formula; system; functional; remark; mean Bader charge of La [e]; mean Bader charge of Hf [e]; mean Bader charge of Zr [e]; mean Bader charge of O [e]
monoclinic (P21/c) Hf0.5Zr0.5O2 with La on 6.25% of the cation sites and compensating vacancies on 1.56% of the O sites; clamped to the polar phase's (111) plane at 0% biaxial strain, in its own lowest orientation, one quasi-random Hf15Zr15La2O63 cell; r²SCAN+rVV10; the monoclinic phase is strongly distorted; 2.12; 2.71; 2.67; -1.35